HSE06 predicts that Al35P35Si2 [P3m1, #156] has a computed band gap of 2.15 eV.

r2SCAN predicts that LiTb6Mg22 [R3m] (remark: 4f levels left out) has a computed band gap of 0.00 eV.

HSE06 gives Mg2Te3O8 [C2/c] a computed band gap of 4.77 eV.

r2SCAN+rVV10 gives HgMoSe2 [P-6m2] a computed band gap of 0.57 eV.

r2SCAN+rVV10 predicts that Nb3S4 [Pnnm] has a computed band gap of 0.00 eV. When Nb3S4 (P63/m) is measured, the band gap is 0 eV (a metal, no gap).

HSE06 predicts that CuHfHgNaO4 [P2/c, #13] has a computed band gap of 3.20 eV.

DD-RSH-CAM with spin-orbit coupling predicts that C3GeSi2 [Cmc21, #36] has a computed band gap of 3.45 eV.

r2SCAN predicts that the Nd-Cu-Zn compound NdCuZn [Pnma, #62] (remark: 4f levels left out) has a computed band gap of 0.00 eV.

an optimally tuned hybrid with spin-orbit coupling gives Na2Mo2O7 [C2/m] a computed band gap of 6.08 eV.

HSE06 predicts that lithium beryllium oxide (Li2BeO2) [P21/c, #14] has a computed band gap of 7.56 eV.

HSE06 predicts that cesium silver iodide (Cs2AgI3) [Pnma, #62] has a computed band gap of 3.83 eV.

HSE06 gives KC3ON4H [C2/c, #15] a computed band gap of 3.45 eV.

r2SCAN+rVV10 predicts that GaGeIr2LiMg3 [P-3m1, #164] has a computed band gap of 0.00 eV.

HSE06 predicts that AgTaF8 [Cmcm] has a computed band gap of 2.76 eV.

r2SCAN predicts that the Ti-Pt-Cu-Al compound Ti3PtCuAl10 [P4/mmm, #123] has a computed band gap of 0.00 eV.

r2SCAN predicts that barium scandium telluride (BaSc4Te6) [P2/m, #10] has a computed band gap of 0.00 eV.